Zr_W with adjacent adsorbed H in monolayer 2H-WSe2 without substrate; HSE06 (remark: the same atoms are lower as another defect; a lower bound, as the guest's own compounds aren't counted; not checked against measurements); formation energy in the neutral charge state (W-rich limit, μ_Zr from hcp Zr, μ_H from H2 gas) -0.56 eV; formation energy in the neutral charge state (Se-rich limit, μ_Zr from hcp Zr, μ_H from H2 gas) -2.50 eV
interstitial F at the (103)[010] symmetric tilt grain boundary in C11b WSi2, one solute atom per 1.00 nm²; r2SCAN (remark: not checked against measurements); energy of the solute at its most stable segregation site minus that at an interstitial site in bulk WSi2 -1.92 eV
gas-phase reaction Ta(CH3O)5 → Ta(CH3O)4 + CH3O; PBE0-D3(BJ) (remark: not checked against measurements); ΔH_298K of reaction 406.6 kJ/mol; ΔS_rxn (298 K, 1 bar) 191 J/(mol K)
gas-phase reaction Ti(OH)(OMe)3 → Ti(OH)(OMe)2 + OMe; CCSD(T)//PBE0-D3(BJ) (remark: not checked against measurements); bond-breaking enthalpy at 298 K 398.8 kJ/mol
diamond (C), point defect Rh(C), lowest formation energy configuration for each q; r2SCAN (remark: the spin is unsure); ΔV_rel (q = -1, EF = EV) 13.1 Å³; relaxation volume at charge -1, Fermi level at the bottom of the conduction band 12.2 Å³; minimum dE_f/dε over defect orientations for biaxial tensile strain in the (001) plane, q = -1, EF at the VBM -792 meV/%; max. slope of formation energy vs. (001) biaxial tensile strain across orientational variants of the defect, q = -1, EF = VBM -589 meV/%; strain sensitivity of the defect formation energy under [110] uniaxial tensile stress, signed minimum over orientations (q = -1, Fermi level at VBM) -547 meV/%; max. dE_f/dε over orientations (uniaxial stress ∥ [110], tensile ε > 0, q = -1, EF = E_VBM) -234 meV/%
Pca2_1 HfO2:(La,Gd) with 6.25% La and 6.25% Gd on the cation sublattice and 3.12% charge-compensating V_O on the O sublattice, fully relaxed, single Hf28La2Gd2O62 SQS; r²SCAN+rVV10; average effective coordination number of O 3.3; mean bond distance of O to its bonded neighbours 2.139 Å
Al1 Ni1 Zr1 (P-62m), r2SCAN lattice parameters and atomic positions; r²SCAN + Boltzmann transport with a constant mean free path (remark: not checked against measurements); Δρ⊥/ρ0 (orbital, averaged over three axes, Bλ = 100 T·nm) 0.84 %; Δρ⊥/ρ0 (orbital, averaged over three axes, Bλ = 1000 T·nm) 27 %; orbital Δρ∥/ρ0 averaged over three axes at Bℓ = 100 T·nm 0.34 %; orbital Δρ∥/ρ0 averaged over three axes at Bℓ = 1000 T·nm 14 %
gas-phase reaction RhCp(CO)(PMe3) → RhCp(PMe3) + CO; a collision-limit estimate on r²SCAN-D4//PBE0-D3(BJ) (remark: not checked against measurements; a ground state's spin is unsure); upper limit of log10 k∞ (k∞ in s⁻¹) at 200 °C -11.6; upper limit of log10 k∞ (k∞ in s⁻¹) at 300 °C -6.3; upper limit of log10 k∞ (k∞ in s⁻¹) at 400 °C -2.6
neutral Ge atom interacting with a neutral Lu atom in vacuum, different orbitals for different spins, lowest state found; scalar-relativistic r²SCAN; Nα − Nβ at R = 1.4 Å 1; Nα − Nβ at R = 1.5 Å 1; Nα − Nβ at R = 1.6 Å 1; Nα − Nβ at R = 1.8 Å 1; Nα − Nβ at R = 2 Å 1; Nα − Nβ at R = 2.2 Å 1
transformation of CH3C(O)OOH plus GeF2(SiH3)2 into CH3COOH plus GeF2(SiH3)(OSiH3) under aqueous conditions, un-ionized molecules at 1 M in pure water, without explicit solvation; ωB97M-V/C-PCM//B3LYP-D4 (remark: checked against only a few measurements); Gibbs free energy of reaction at 25 °C -452.3 kJ/mol
surface decomposition of CH2NH* to CHNH* + H* on the Al termination of RuAl(100); rev-vdW-DF2; C-H separation at the saddle point for the dissociating bond 1.66 Å; imaginary frequency of the transition state (magnitude, rigid slab) 679 1/cm; q_ads(TS), net Bader charge -1.61 e; zero-point energy correction to the forward activation energy -0.14 eV
the reaction MoCp(CO)2(NO)* → Mo(cyclo[CCHCHCHCH])(CO)2(NO)* + H* on Mo(111); optB88-vdW//rev-vdW-DF2 (remark: this method puts whole depositions too far uphill); energy of reaction with all species adsorbed separately 0.35 eV
loss of one H atom from adsorbed C2H2 to the surface, forming CHC* and H*, on Si-terminated TiSi2 (C54) (111); RPBE//rev-vdW-DF2; transition-state energy relative to the adsorbed reactant 1.93 eV; saddle-point energy with respect to the gaseous reactant 0.08 eV
O solute at the (11-22)[1-100] symmetrical tilt grain boundary in hcp Ru, 1 solute atom per 0.95 nm²; r2SCAN (remark: not checked against measurements; the host has moments that may be an artifact); free-surface segregation energy, ΔE_seg^FS, relative to interstitial solute in bulk Ru, for the lowest-energy site on either fracture surface (negative = segregation favored) -4.28 eV
[MoO3(C6H5O)]− in water, tetrahedral, singlet, ligand bound by 1 phenolic O; ligand, in any protonation state: phenolate; ωB97M-V/SMD//B3LYP-D4 with no outer waters; IAO-derived charge on the molybdenum atom 1.86 e; intrinsic atomic orbital charge on the phenolate ligand -0.48 e; average IAO charge per oxo ligand -0.80 e
the gas-phase reaction SnCl3(NMe2) → SnHCl3 + MeN=CH2; PBE0-D3(BJ) (remark: not checked against measurements); ΔH‡ (298 K), one step 239.1 kJ/mol; molar entropy of activation for one step at 298 K and 1 bar -1 J/(mol K)
gas-phase dissociative electron attachment e⁻ + PdMe2 → PdMe⁻ + CH3; r²SCAN-D4//ωB97X-D3(BJ) (remark: not checked against measurements); Eth (thermochemical, 0 K) 1.01 eV
the reaction CH2OH* → HCHO* + H* on W(110); optB88-vdW//rev-vdW-DF2 (remark: not checked against measurements); energy of reaction with all species adsorbed separately -1.23 eV
N-for-O substitution with H introduced near the bixbyite In2O3(001)/amorphous Al2O3 heterointerface, at a depth of 2.5 Å from interface 1 in bixbyite In2O3; HSE06 (remark: one site in one model; the passivant doesn't stay bonded at the defect; this method missed its lab check); A_iso(14N) of the atom with the highest spin population, q = +3 31.7 MHz
α-quartz SiO2 (P3_221), point defect Fe(Si), N↑ − N↓ equivalent to 3 μB at q = +1 and 4 μB at q = 0; r²SCAN + one-dimensional multiphonon theory with HSE06 coupling (remark: from an extrapolated curve; such values missed their lab check badly, and real capture can be far faster); direct multiphonon-emission cross section for valence-band hole capture at 300 K, q = 0 3.2e-16 cm²
the gas-phase dissociative electron attachment e⁻ + TiCl3(OSiH3) → TiCl3⁻ + SiH3O; CCSD(T)//ωB97X-D3(BJ) (remark: not checked against measurements; a large triples correction); Eth (thermochemical, 0 K) 3.02 eV
amorphous In-Ga-Zn-O (In:Ga:Zn = 1:1:2), Zn atom (bonded to 4 O; 3.22 Å from the defect) at an O vacancy holding one H (charge -1; as H on metal; the missing O was bonded to 1 In, 1 Ga and 2 Zn; nearest metals In at 1.7 Å, In at 2.1 Å, Zn at 2.2 Å, Ga at 2.7 Å and Zn at 3.2 Å); LAK on r²SCAN geometries (remark: such values missed their lab check; a learned potential made the glass; metals trap two of the electrons, and in HSE06 such forms are almost never as stable as charge +1; includes a lasting rearrangement of the glass); ⁶⁷Zn quadrupole coupling constant (C_Q) 14.1 MHz
amorphous In-Ga-Zn-O (In:Ga:Zn = 10:1:1), O atom (bonded to 4 In; 3.25 Å from the defect) at an O vacancy holding one H (charge -1; as H on metal; the missing O was bonded to 4 In; nearest metals In at 1.7 Å, In at 1.9 Å, In at 2.2 Å, In at 3.1 Å and In at 3.7 Å); r2SCAN (remark: not checked against measurements; a learned potential made the glass; it may ionize in a larger cell; metals trap two of the electrons, and in HSE06 such forms are almost never as stable as charge +1; without the cell's charged background, about 0.2 eV higher per unit of positive charge; with the core hole its sign may differ); initial-state O 1s core-level binding energy shift relative to the O average in the defect-free film -0.05 eV; ΔEB(O 1s, initial state) with respect to the same site in the defect-free cell 0.00 eV
bare Cu(100) following bromine adsorption, 7.9 × 10¹⁴ cm⁻² Br added, reaction Br(g) → Br(surface), A = 1.01 nm² per surface cell; r²SCAN+rVV10 (remark: this method missed its lab check); coverage-averaged reaction energy, 0 → this coverage -3.37 eV
interstitial Si in the subsurface of Al/Ni-terminated NiAl(110), Si areal density 1.4 nm⁻², energetically preferred site between 2.15 and 4.3 Å deep; rev-vdW-DF2 (remark: metastable, as a structure with a displaced host atom lies over 1 eV lower); vibrational wavenumber of Si in the frozen host (lowest of its three modes) 304 1/cm; middle of the three vibrational frequencies of Si (host atoms fixed) 342 1/cm; highest of the three Si normal-mode frequencies in a rigid host 492 1/cm
N_O in amorphous In-Ga-Zn-O (In:Ga:Zn = 5:1:6), average over sites; HSE06 (remark: a learned potential made the glass; not checked against measurements, and a related check on crystals missed; a single hole may be bound too weakly); effective electron correlation energy (U) -0.04 eV
monoclinic HfO2 (P2_1/c), point defect Mo(i); r2SCAN (remark: this charge state isn't settled); net atomic charge of Mo from Bader analysis, defect charge state +4 2.14 e
Al1 Sb1 (F-43m), substitutional N on the Sb site at the (111) intrinsic stacking fault, 0 charge state, referenced to the corresponding site in the bulk; r²SCAN (VASP) (remark: not checked against measurements); E_site (hexagonal stacking, 0.5 Å from the fault midplane toward the anion face) 0.022 eV; site energy at 3.1 Å from the fault center toward the cation face (hexagonal stacking) 0.022 eV; site energy E_site in cubic (ABC) stacking at a distance of 4.0 Å from the central plane of the fault in the anion-face direction 0.015 eV; site energy E_site in cubic (ABC) stacking at a distance of 11.2 Å from the central plane of the fault in the anion-face direction 0.002 eV
a free-standing (110) film of 4 cation layers cut from rutile (P42/mnm) GeO2, 2×1 cell, with 4 H2O taken up on each face per 36 Å² cell; r²SCAN+rVV10 (remark: not checked against measurements); E − E(bulk P42/mnm rutile + free H2O) at 0 K -200.6 meV per cation
Si(100)-2×1 passivated with one OH/H pair per dimer, OH aligned along one side of the row, after OH-to-Cl exchange at 2.5 nm⁻², recoil ejection of Cl from the surface, Cl knocked outward at 0° to the surface normal, starting 0.16 Å below the highest atom, 1 Cl-Si bond to the substrate, 1.18 nm² supercell at 0 K; RPBE on r²SCAN geometries (remark: the same calculation in r2SCAN missed its lab check on differences between elements' cohesive energies); single-point removal energy of neutral Cl with no geometry optimization 3.86 eV
shorted BaTiO3-based FeCAP (P4mm phase, (001) orientation) with Pt(001) electrodes, 13 cation planes thick, ending in TiO2, fcc Pt strained to fit the film, abrupt single-domain model, planes counted from the interface that the polarization points away from; r²SCAN+rVV10 (remark: not checked against measurements); out-of-plane polar offset Δz(cation–anion) at cation plane 13 0.11 Å
gas-phase dissociative ionization e⁻ + Si(NH2)(NMe2) → Si(NMe2) + NH2⁺ + 2 e⁻; PBE0-D3(BJ)//ωB97X-D3(BJ) (remark: not checked against measurements); Eth (thermochemical, 0 K) 15.16 eV